AlN(112̄0) (P6₃mc) with a Rb₃AuO(110) (Pm3̄m) overlayer by r2SCAN+rVV10 -> ideal work of separation (W_sep) 0.293 J/m2, shortest interfacial contact distance 3.24 angstrom, interfacial dipole -0.989 eV
TiO₂(110) (P4₂/mnm) with a BAs(111)B (F4̄3m) overlayer by r2SCAN+rVV10 -> ideal work of separation (W_sep) 1.14 J/m2, shortest interfacial contact distance 1.46 angstrom, interfacial dipole 0.255 eV
Li₂Te(111) (Fm3̄m) with a K₂O(111) (Fm3̄m) overlayer by r2SCAN+rVV10 -> ideal work of separation (W_sep) 1.13 J/m2, shortest interfacial contact distance 1.86 angstrom, interfacial dipole -2.53 eV
CuGaSe₂(110) (I4̄2d) with a La₂Zr₂O₇(110) (Fd3̄m) overlayer by r2SCAN+rVV10 -> ideal work of separation (W_sep) 0.720 J/m2, shortest interfacial contact distance 1.85 angstrom, interfacial dipole -1.54 eV
Ag(100) (Fm3̄m) with a PaAs(100) (Fm3̄m) overlayer by r2SCAN+rVV10 -> ideal work of separation (W_sep) 1.63 J/m2, shortest interfacial contact distance 3.10 angstrom, contact potential Vc -1.03 eV
P4/nmm NdOBr(001) on Cmcm Ta3N5(001) by r2SCAN+rVV10 -> ideal work of separation (W_sep) 0.340 J/m2, shortest interfacial contact distance 3.00 angstrom, interfacial dipole -0.604 eV
GaAs(110) (F4̄3m) with a Li₂CN₂(101) (I4/mmm) overlayer by r2SCAN+rVV10 -> ideal work of separation (W_sep) 0.325 J/m2, shortest interfacial contact distance 2.03 angstrom, interfacial dipole -1.36 eV
La₂O₂Se(0001) (P3̄m1) with a MgO(100) (Fm3̄m) overlayer by r2SCAN+rVV10 -> ideal work of separation (W_sep) 0.633 J/m2, shortest interfacial contact distance 2.19 angstrom, interfacial dipole 0.0630 eV
ZrO₂(110) (Pca2₁) with a CoSi₂(110) (Fm3̄m) overlayer by r2SCAN+rVV10 (remark: this method failed a lab check: work of separation) -> ideal work of separation (W_sep) 1.81 J/m2
BaTe₂(112) (I4/mcm) with a ScAl₃(110) (Pm3̄m) overlayer by r2SCAN+rVV10 (remark: this method failed a lab check: work of separation) -> ideal work of separation (W_sep) 1.37 J/m2
P63/mmc C(0001) on Pnma NiSi(011) by r2SCAN+rVV10 -> ideal work of separation (W_sep) 0.367 J/m2, shortest interfacial contact distance 3.20 angstrom, contact potential Vc -0.249 eV
Nb₂B₃(010) (Cmcm) with a TiRu(110) (Pm3̄m) overlayer by r2SCAN+rVV10 -> ideal work of separation (W_sep) 4.31 J/m2, shortest interfacial contact distance 2.48 angstrom, contact potential Vc 0.409 eV
PdTe₂(0001) (P3̄m1) with a TiAlN₂(001) (P4/mmm) [rock salt (100)] overlayer by r2SCAN+rVV10 -> ideal work of separation (W_sep) 1.54 J/m2, shortest interfacial contact distance 2.80 angstrom, contact potential Vc -3.21 eV
SiC(110) (F4̄3m) with a Mg₃Sb₂(0001) (P3̄m1) overlayer by r2SCAN+rVV10 -> ideal work of separation (W_sep) 1.76 J/m2, shortest interfacial contact distance 2.11 angstrom, interfacial dipole -2.69 eV
SrZnO₂(100) (Pnma) with a Hf₃Al₃C₅(0001) (P6₃/mmc) overlayer, fit 2 by r2SCAN+rVV10 (remark: this method failed a lab check: work of separation) -> ideal work of separation (W_sep) 1.76 J/m2
P42/mnm RuO2(100) on R-3m SrCN2(01-12) by r2SCAN+rVV10 (remark: this method failed a lab check: work of separation) -> ideal work of separation (W_sep) 0.899 J/m2
NbN(100) (Fm3̄m) with a NiSb(101̄0) (P6₃/mmc) overlayer by r2SCAN+rVV10 -> ideal work of separation (W_sep) 1.20 J/m2, shortest interfacial contact distance 2.87 angstrom, contact potential Vc 1.65 eV
Fd-3m PrPt2(111) on C2/c SnNb2O6(100) by r2SCAN+rVV10 (remark: this method failed a lab check: work of separation) -> ideal work of separation (W_sep) 2.84 J/m2
TiO₂(101) (P4₂/mnm) with a LiO(0001) (P6₃/mmc) overlayer by r2SCAN+rVV10 -> ideal work of separation (W_sep) 0.531 J/m2, shortest interfacial contact distance 1.85 angstrom, interfacial dipole -1.54 eV
Al(111) (Fm3̄m) with a Co₂B(101) (I4/mcm) overlayer by r2SCAN+rVV10 -> ideal work of separation (W_sep) 4.07 J/m2, shortest interfacial contact distance 2.18 angstrom, contact potential Vc 0.402 eV
Sb₂TeSe₂(0001) (R3m) with a K₂S₃(110) (Cmc2₁) overlayer by r2SCAN+rVV10 -> ideal work of separation (W_sep) 0.220 J/m2, shortest interfacial contact distance 3.45 angstrom
Nb₅B₆(010) (Cmmm) with a Na(110) (Im3̄m) overlayer by r2SCAN+rVV10 -> ideal work of separation (W_sep) 1.27 J/m2, shortest interfacial contact distance 3.32 angstrom, contact potential Vc -1.12 eV
RbYS₂(0001) (R3̄m) with a MnTe(0001) (P6₃/mmc) overlayer by r2SCAN+rVV10 -> ideal work of separation (W_sep) 0.275 J/m2, shortest interfacial contact distance 3.87 angstrom, interfacial dipole 2.73 eV
TiN(100) (Fm3̄m) with an Ir₂P(100) (Fm3̄m) overlayer by r2SCAN+rVV10 -> ideal work of separation (W_sep) 3.10 J/m2, shortest interfacial contact distance 2.21 angstrom, contact potential Vc 2.44 eV